- orthorhombic iron nickel silicide (Fe$_{3}$NiSi$_{2}$) in No. 38: GGA-PBE (remark: doubtful: it includes the strain energy of another functional's geometry) formation energy -0.26 eV per atom
- orthorhombic sodium silver chloride (Na$_{3}$Ag$_{2}$Cl$_{5}$) in No. 71: HSE06 hybrid DFT calculated widest gap near the Fermi level 3.517 eV, calculated gap between filled and empty levels 3.517 eV